orthorhombic BaPdIn4 intermetallic [Pmma]
functional: DFT-r2SCAN
barium electric field gradient (Vzz): -4.76 ×10²¹ V/m²
EFG asymmetry parameter η at the Ba site: 0.54
modulus of the barium nuclear quadrupole coupling e²Qq/h: 27.2 MHz
highest-frequency Ba NQR line: 14.2 MHz
palladium electric field gradient (Vzz): 1.56 ×10²¹ V/m²
EFG asymmetry parameter η at the Pd site: 0.49